## AlB₂ (aluminum diboride) (space group P6/mmm, #191), -1% strain applied along the [0001] axis
MACE-MPA-0 (machine-learned potential) results
strain energy per atom: 0.757 meV per atom
uniaxial stress σ (positive in tension): -2.937 GPa

## TiSi₂C₃ (space group P3m1, #156), +0.5% (101̄0) biaxial strain
rSCAN results
strain energy per atom: 0.792 meV per atom
average in-plane stress (σ_xx + σ_yy)/2 (tensile > 0): 2.344 GPa

## Y3Rh2Ag (space group P4/mmm), +1.5% biaxial strain in the (001) plane, other dimensions held
PET-OMAD-S (machine-learned potential) results
strain energy per atom: 5.799 meV per atom
average in-plane stress (σ_xx + σ_yy)/2 (tensile > 0): 2.937 GPa

## wurtzite beryllium oxide (space group P6₃mc, #186), +1.5% (112̄0) biaxial strain
GGA-PBEsol results
strain energy per atom: 4.204 meV per atom
average in-plane stress (σ_xx + σ_yy)/2 (tensile > 0): 7.231 GPa

## BaAu₂O₄ (space group I4₁/a, #88), +1.2% strain applied along the [001] axis
GGA-PBEsol results
strain energy per atom: 1.054 meV per atom
uniaxial stress σ (positive in tension): 1.884 GPa

## CoSi (cobalt monosilicide) (space group Pnma, #62), +1.2% (001) biaxial strain
GFN1-xTB (tight binding) results
remark: doubtful: it relaxed to a cell whose proportions differ from the given one's by over 8%
strain energy per atom: 2.064 meV per atom
average in-plane stress (σ_xx + σ_yy)/2 (tensile > 0): 1.948 GPa

## chalcopyrite cadmium silicon phosphide, +2.4% strain applied along the [110] axis
r2SCAN meta-GGA results
strain energy per atom: 3.848 meV per atom
uniaxial stress σ (positive in tension): 2.378 GPa

## CdSnZn₂Te₄ (space group I4̄, #82), -0.75% strain applied along the [001] axis
r2SCAN+D3(BJ)-ATM results
strain energy per atom: 0.088 meV per atom
uniaxial stress σ (positive in tension): -0.112 GPa